First-principles data

Calculations on a nanosheet of CaClO (space group C2/m, #12) (1L) with HSE06+D3 yield a VBM depth below vacuum of 8.4 eV.
With r2SCAN+D3(BJ), we obtain for In7GaSe6S2 (space group P1) a cell parameter a of 3.949 Å, a length of lattice vector b of 6.848 Å and a unit-cell edge length c of 17.09 Å.
With r²SCAN, we obtain for D0a Cu<sub>3</sub>Ti a volume per atom of 13 Å3/atom.
With GGA-PBEsol, we obtain for Cd incorporated on the Mg sublattice (Cd<sub>Mg</sub>) (site 1 of 2) in Au<sub>4</sub>HfMg<sub>3</sub> (space group P4/mmm, #123) (1/12 substitution) a near-Fermi-level density of states (DOS, window half-width ≈ 0.4 eV) of 0.454 states/eV per atom.
Calculations on a neutral K vacancy in RbKCaH4 (space group I4mm) (35-atom cell) with SCAN+rVV10 yield a total magnetization of the cell of 1 μ_B and a largest on-site spin moment of 0.080 μ_B.
With WC, we obtain for La4PdZn (space group P4/mcc) a near-Fermi-level density of states (DOS, window half-width ≈ 0.4 eV) of 1.309 states/eV per atom.
Calculations on CaF<sub>6</sub>He<sub>2</sub>Zr(1 1 0) (space group Fm-3m, #225) (6.0 Å thick) with HSE12 yield a theoretical E<sub>g</sub> of 9.4 eV.
Calculations on a neutral Fe monovacancy (V<sub>Fe</sub>) (next to 8 Fe) in Fe<sub>5</sub>GaGe<sub>2</sub> (space group I4/mmm, #139) (periodic cell with 32 atoms) with PBEsol+DMFT yield a long-time d-shell moment in the paramagnet (maximum over sites) of 2.304 μ_B and a largest instantaneous d-shell magnetic moment of 2.583 μ_B.
Calculations on As incorporated on the Si sublattice (As<sub>Si</sub>) (next to 1 C) in CSi<sub>3</sub> (space group P-3m1, #164) (doped with 16.7% arsenic) with OFR2 yield a near-Fermi-level density of states (DOS, window half-width ≈ 0.4 eV) of 0.244 states/eV per atom.
Calculations on AlCa<sub>2</sub>Sr(1 1 0) (space group P4mm, #99) (10.9 Å thick) with HSE yield a theoretical E<sub>g</sub> of 0.0 eV.
Calculations on AlPt<sub>5</sub>Zn<sub>2</sub>(1 0 0) (space group Pbam, #55) (13.5 Å thick) with r2SCAN+SOC (remark: doubtful: it includes the strain energy of another functional's geometry) yield a surface energy of 1.9 J/m2.
Calculations on a (100) slab of HfSiTa (approximately 11 Å thick, indexed in the ordered unit cell, with Zr on the outermost Ta sites) with GGA-PBEsol yield a mean nearest-neighbour distance of 2.683 Å, a vertical distance between the top and bottom atoms of 10.06 Å and a substituent–host nearest-neighbor distance in the film of 2.759 Å.